First-principles data

DFT-r2SCAN run on Y3Mg3Pd2Ga (space group P-62m) finished: width of the hyperbolic frequency range = 0.00 eV, average interband contribution to Im(ε) in the 800–2500 nm range = 36